Task: estimate the DFT-r2SCAN result for RbHgBiBr6 (P312).
Answer: volume per atom 39.3 Å³/atom

Q: What does PBEsol+U give for a neutral S interstitial in RbFeS2O8 (P-3, trigonal) (36-site supercell) (remark: not the ground state)?
A: The cell spin magnetic moment is 15 μ_B and the largest on-site spin moment is 4.277 μ_B.

Task: estimate the r²SCAN+SOC result for the NaBaAgSnSe4 (100) surface (I-4, tetragonal) (d_slab = 7.4 Å).
Answer: electron affinity (EA) 3.62 eV

Q: What does DFT-PBEsol give for Ru2NiGeSi2 (P4/mmm, tetragonal)?
A: The K0 is 233 GPa.